| crystal | symmetry | functional | remark | calculated band gap [eV] | experiment |
|---|---|---|---|---|---|
| AgMg3Cl8 | C2/m | HSE06 | - | 1.37 | - |
| Sr2Pd3Sn4Bi | P-4m2 | r2SCAN | - | 0.00 | - |
| CsPd(SO4)2 | C2/m | HSE06 | - | 2.16 | - |
| Cs2AgSbCl6 double perovskite | Fm-3m | GW (G0W0@r2SCAN) | - | 2.70 | - |
| Na4Dy3TmSe8 | R-3m | HSE06 | 4f levels left out | 2.62 | - |
| Cs3CrO4 | C2 | r2SCAN+U | - | 0.62 | - |
| Mn3PdS6 | R-3 | HSE06 | - | 0.00 | - |
| RhCu2Au | I4/mmm | HSE06 | - | 0.00 | - |
| Ba3(PSe4)(PO4) | P-1 | HSE06 | - | 2.34 | - |
| CeTiF7 | P21 | HSE06 | - | 2.57 | - |
| CsPbAsBr6 | P312 | r2SCAN+rVV10 | - | 3.07 | - |
| MgO | Fm-3m | GW (G0W0@r2SCAN) | - | 8.12 | band gap 7.7 eV (rock salt) |
| Cs3HgI3 | R-3 | r2SCAN+rVV10 | - | 3.83 | - |
| AgCdSb | F-43m | HSE06 | - | 0.00 | - |
| Ba3CuRu2O9 | C2/m | HSE06 | - | 2.34 | - |
| Zr3Ni2Pt2As4 | Pm | HSE06 | - | 0.00 | - |
| V5MoSi2 | P-4m2 | r2SCAN | - | 0.00 | - |
| NiTa8Se8 | Pnma | HSE06 | - | 0.00 | - |
| ZnCoPuO6 | P-31c | HSE06 | - | 2.35 | - |
| NbW3(PO4)6 | P1 | HSE06 | - | 0.45 | - |
| K2TeSe3 | P21/c | HSE06 | - | 2.55 | - |
| LaMgAuTe3 | P21/m | HSE06 | - | 0.48 | - |
| norsethite BaMg(CO3)2 | R-3m | HSE06 | - | 6.04 | - |
| Na2Cr2O7 | P-1 | HSE06 | - | 4.03 | - |
| K5SbO4Br2 | Amm2 | r2SCAN+rVV10 | - | 2.82 | - |
| CaNi2AsP | I4mm | r2SCAN | - | 0.00 | - |
| C8H7NO6 | P21/m | HSE06 | - | 4.23 | - |
| rutile ZnF2 | - | HSE06 | - | 6.16 | band gap 7.0 eV |
| CoBO3 | P-1 | HSE06 | - | 3.33 | - |
| RbPtPaTe3 | Cmcm | HSE06 | - | 0.95 | - |
| C9H9N3O6RbS2V | P-1 | HSE06 | - | 2.71 | - |
| Ti3Ir4Al | Pmma | r2SCAN | - | 0.00 | - |